SCAN run on As1 Cs2 Tl1 in P2₁/m (remark: doubtful: the gap is so narrow that the bands may be inverted) finished: hole effective mass m_h* harmonically averaged over directions = 0.637 m_0
HSE06 run on O3 Sr1 in Aea2 finished: hole effective mass m_h* harmonically averaged over directions = 2.089 m_0
rVV10 run on Hf2S3Se in Pm, sheet, 4 layers (remark: doubtful: two programs disagree under rVV10) finished: hole effective mass m_h* harmonically averaged over directions = 0.230 m_0
r²SCAN run on I4 In2 Sr1 in C2/m finished: hole effective mass m_h* harmonically averaged over directions = 1.178 m_0
r²SCAN run on Ag2 As4 La4 O1 S1 in Cm finished: hole effective mass m_h* harmonically averaged over directions = 0.447 m_0
r²SCAN+D3(BJ) run on Ba3 O1 S4 Si1 in R3m (remark: doubtful) finished: hole effective mass m_h* harmonically averaged over directions = 2.184 m_0
HSE06 run on NaAlSn2O6 in R3 finished: hole effective mass m_h* harmonically averaged over directions = 2.960 m_0
WC run on Ca1 Mg1 N12 in F222 (remark: doubtful) finished: hole effective mass m_h* harmonically averaged over directions = 2.984 m_0
HSE06 run on K2Mg2AsSb in P4mm (remark: doubtful) finished: hole effective mass m_h* harmonically averaged over directions = 0.556 m_0
r²SCAN+D3(BJ) run on As1 S4 Y1 in P1̄ (remark: doubtful) finished: hole effective mass m_h* harmonically averaged over directions = 1.535 m_0
r²SCAN run on Bi2 Mg3 N8 Sb2 Zn1 in P1 (remark: doubtful) finished: hole effective mass m_h* harmonically averaged over directions = 0.947 m_0
PBEsol run on Ag1 Al1 Cd2 S4 in I4̄2m (remark: doubtful) finished: hole effective mass m_h* harmonically averaged over directions = 0.635 m_0
LDA run on As2 Li4 Sr1 in R3̄m finished: hole effective mass m_h* harmonically averaged over directions = 0.344 m_0
PBEsol run on Hf1 N2 Zn1 in I4̄2d (remark: doubtful) finished: hole effective mass m_h* harmonically averaged over directions = 1.370 m_0
PBEsol run on Ca1 Cl8 Mg1 Sr2 in Immm finished: hole effective mass m_h* harmonically averaged over directions = 2.234 m_0, highest Γ-point phonon frequency of the simulation cell = 266.5 cm-1, formation energy referenced to the Cmmm phases of SrCaCl₄ and SrMgCl₄ = 1.681 meV per atom
HISS run on In2 Mn1 S6 Zr2 in C2/m (remark: not the ground state) finished: hole effective mass m_h* harmonically averaged over directions = 0.376 m_0, maximum local spin moment = 4.598 Bohr magnetons